Q: What does DFT-PBE give for AlSbO$_4$ (aluminum antimonate) (P6$_3$mc, hexagonal)?
A: The D$_{calc}$ is 2.444 g/cm^3, the average nearest-neighbor distance is 1.765 Å, the lattice parameter along the a axis is 5.892 Å, the cell length c is 9.616 Å and the average distance from Sb to its 4 nearest neighbors is 1.862 Å.

Q: What does AM05 give for anti-CdI2-type silver subfluoride?
A: The density of states within about 0.4 eV of the Fermi energy is 0.125 states/eV per atom.

Q: What does DFT-PBEsol give for BiSn$_2$Ni$_3$Sb (Cm, monoclinic) ((1,1) superlattice)?
A: The heat of formation is -0.2 eV/atom.

Task: estimate the SCAN result for HfTiCN (P3m1) (1 + 1 superlattice).
Answer: density of states within about 0.4 eV of the Fermi energy 0.333 states/eV per atom